Simulation summary

rutile SnO2 in P42/mnm, N on O's site, charge +1, spin 1, about Cs symmetry, nucleus: Sn with 5 O at 1.97 to 2.07 Å and 1 N at 2.14 Å, 2.14 Å from the atom with the most spin
functional: PBEsol on HSE06 geometries
remark: this charge is never the stable one; the isotropic part lacks core polarization
a_iso(¹¹⁹Sn): 212 MHz
anisotropic ¹¹⁹Sn hyperfine coupling constant b (A∥ = a + 2b): 2.86 MHz